| crystal | space group | system | measured | functional | remark | calculated band gap [eV] |
|---|---|---|---|---|---|---|
| cubic BaZrO3 | Pm-3m | at the lattice parameters of BaNpO3 | unstrained BaZrO3 (cubic perovskite, Pm-3m): band gap = 5.3 eV | r2SCAN | - | 3.33 |
| In3GaAs2Sb2 | Pmm2 | -1.5% biaxial strain in the (001) plane | - | HSE06 | - | 0.18 |
| orthorhombic ordered Cu2Al0.5Ga0.5 | Pmc2_1 | at the lattice parameters of Au4AlGa | - | HSE06 | - | 0.00 |
| trigonal Cd5BeS3Se3 | P3m1 | - | - | PBEsol | - | 0.73 |
| monoclinic NiWS4 | P2/c | - | - | PBEsol+DMFT | - | 0.00 |
| epsilon-Ag3Sn | - | shear strain of +4.5% between the [010] and [001] directions | unstrained Ag3Sn (Pmmn): band gap = 0 eV (a metal, no gap) | HSE06 | - | 0.00 |
| orthorhombic KAsSe3 | Immm | - | - | B3LYP | - | 1.43 |
| orthorhombic WO3 | Pbcn | at 4 GPa | WO3 (P21/c) at ambient pressure: band gap = 2.6 eV (bulk) | r2SCANh | - | 2.76 |
| orthorhombic Ni3Sb2 | Ibam | (001) plane strained biaxially by +2% | - | HISS | - | 0.00 |
| Sr2AsF | R-3m | - | - | HISS | - | 2.08 |
| triclinic C12H12N2Te2 | P-1 | at 4 GPa | - | HSE06+D3(BJ) | doubtful: the cell isn't fully relaxed | 1.80 |
| monoclinic FeBSi | C2/m | - | - | BEEF-vdW | - | 0.00 |
| orthorhombic C2H6Br5SeTa | Cmc2_1 | (100) plane strained biaxially by -0.8% | - | DD-r2SCANH | - | 3.94 |
| tetragonal YTiVIr2 | I-4m2 | - | - | HSE06 | - | 0.00 |
| Co7Al | Fm-3m | +0.75% biaxial strain in the (001) plane | - | r2SCAN | - | 0.00 |
| tetragonal ordered BeGe0.5Si0.5As2 | I-4 | - | - | r2SCAN | - | 0.87 |
| monoclinic C4Br2F6Te | C2/c | - | - | HSE06+D3 | - | 3.74 |
| tetragonal MnCdNi2 | I4/mmm | at the lattice parameters of MnCdAl2 | - | HSE06 | - | 0.00 |
| orthorhombic TaNiGa | Cmcm | - | - | LDA | - | 0.00 |
| BaLa2Pt | R-3m | - | - | HSE06 | - | 0.00 |
| trigonal BaYO6I | P312 | - | - | LC-ωPBE | - | 9.53 |
| Pb4CdS3Se2 | I4/mmm | +1.2% uniaxial strain along [001] | - | PBEsol | doubtful: the gap is so narrow that the bands may be crossed or inverted | 0.11 |
| cubic SnSTe | F-43m | at the lattice parameters of ReSTe | - | r2SCAN | - | 0.00 |
| ZnCd7SeTe7 | Pmm2 | - | - | HSE06 | - | 1.36 |